First-principles data

Within r2SCAN meta-GGA, the (101) surface of ZrO2 (P42/nmc) is found to have an IP of 7.26 eV. Within r²SCAN+rVV10, a (110) slab of crocoite (PbCrO4) (no spin) is found to have an IP of 7.47 eV. Within r2SCAN meta-GGA, the (110) surface of P3N5 (Pnnm) is found to have an IP of 6.84 eV. a (10-14)-oriented double perovskite La2MgGeO6 surface was studied in r2SCAN meta-GGA, where its IP equals 6.32 eV. The (101) surface of ClO2F (P212121) was studied in r2SCAN meta-GGA, where its IP equals 8.94 eV. A (0001) slab of akimotoite (MgSiO3) (R-3) was studied in r2SCAN meta-GGA, where its IP equals 5.22 eV. Within r²SCAN+rVV10, a (10-14)-oriented LiBiSe2 surface (R-3m) is found to have an IP of 4.98 eV. Within r²SCAN+rVV10, a (010)-oriented HgSe surface (Pnma) is found to have an IP of 6.03 eV. Experimentally, HgSe (F-43m) has an ionisation energy of 5.8 eV (photoelectric threshold). a (10-2)-oriented SbAs3Te6 surface (P2_1/m) was studied in r²SCAN+rVV10, where its IP equals 4.81 eV. a (110)-oriented chalcopyrite ZnSnAs2 surface was studied in r²SCAN+rVV10, where its IP equals 5.07 eV. The (11-20) surface of Li9La2As5 (P63mc) was studied in r2SCAN meta-GGA, where its IP equals 3.81 eV. Within r2SCAN meta-GGA, the (01-15) surface of InF3 (R-3c) is found to have an IP of 9.23 eV. Within r2SCAN meta-GGA, a (0001)-oriented Cs3Au3Bi2 surface (R-3m) is found to have an IP of 2.54 eV. a (01-12)-oriented Cu2MoO4 surface (R-3) was studied in r²SCAN+U+rVV10, where its IP equals 5.79 eV. a (010)-oriented LiBe4P3 surface (Cmcm) was studied in r2SCAN meta-GGA, where its IP equals 4.38 eV. The (105) surface of Na4LiH5 (Immm) was studied in r2SCAN meta-GGA, where its IP equals 4.32 eV. Within r²SCAN+U, the (001) surface of CuNiGeO4 (Imma) is found to have an IP of 6.80 eV. The (1-10) surface of CdBr2Cl3 (P-1) was studied in r²SCAN+rVV10, where its IP equals 6.65 eV. Within r2SCAN meta-GGA, a (110)-oriented Cs3SiSe3 surface (C2/m) is found to have an IP of 3.19 eV. Within r²SCAN+rVV10, a (001)-oriented PbSnS3 surface (Pnma) is found to have an IP of 5.71 eV. The (001) surface of NaMgP (P4/nmm) was studied in r2SCAN meta-GGA, where its IP equals 3.04 eV. a (01-11)-oriented Cd2PbAs2 surface (P-3m1) was studied in r²SCAN+rVV10, where its IP equals 4.19 eV. Within r²SCAN+rVV10, the (0001) surface of MnS2 (R-3m) is found to have an IP of 5.94 eV. Within r²SCAN+rVV10, a (010)-oriented As2Te3 surface (P2_1/c) is found to have an IP of 4.86 eV.